First-principles data

Formula; Space group; Case; Functional; Remark; Result
GaIn4P4Sb; Imm2, orthorhombic; at 4.5 GPa; PET-MAD-S 1.6 (machine-learned potential); without LO-TO splitting; ω_max(Γ) 360 cm-1
MgCu2GeSe4; I-42m, tetragonal; -; OFR2; doubtful: the gap is so narrow that the bands may be inverted; hole conductivity effective mass (directional harmonic mean) 0.170 m_e
AlGa3P2As2; P3m1, trigonal; +2.4% [1-100] uniaxial strain, lateral dimensions fixed; GFN1-xTB (tight binding); -; "strain energy Es 4.439 meV per atom; stress along the uniaxial loading direction (positive for tension) 2.570 GPa"
AlCoGe; P4/nmm, tetragonal; under biaxial strain of +2% in the (110) plane; WC; -; theoretical bandgap energy 0.00 eV
W5Mo3; Pm; -; PBEsol+SOC; -; density of electronic states g(E) within roughly 0.2 eV on either side of the Fermi level 0.456 states/eV per atom
Al3AsSb2; Imm2, orthorhombic; at 6 GPa; PET-OMat-S (machine-learned potential); -; "direction-averaged lattice contribution to the thermal conductivity at 300 K 27.55 W/mK; mean κ_lat of the monoisotopic crystal at T = 300 K 27.98 W/mK"
InRb2CsBr3Cl; Pm, monoclinic; under biaxial strain of -1.6% in the (001) plane; DFT (r2SCAN); -; "a-axis length 8.247 angstrom; b-axis length 4.816 angstrom; lattice parameter c 8.584 angstrom; ρ 3.558 g/cm3; mean distance to the closest neighbouring atom 3.303 angstrom; minimum first-shell coordination distance d_min of Cl 3.228 angstrom"
BiMg2K3O6; C2/m, monoclinic; -; hybrid DFT (HSE06); -; average distance d_avg from Mg to the 6 nearest atoms 2.176 angstrom
Pb4Mg3S7; R-3m, rhombohedral; -; r2SCAN+SOC; doubtful: it includes the strain energy of another functional's geometry; formation energy from the elements -0.98 eV atom⁻¹
W2ScB4; Immm, orthorhombic; -; DFT (LDA); -; cell volume per atom 9.7 Å3/atom
Ba2LuPO6; Fm-3m; -; hybrid DFT (HSE06); -; softest optical mode frequency at q = 0 (negative if unstable) 137.8 cm-1
Co2Ca2BSi; Immm, orthorhombic; -; PET-OMAD-S (machine-learned potential); -; softest optical mode frequency at q = 0 (negative if unstable) 46.02 cm-1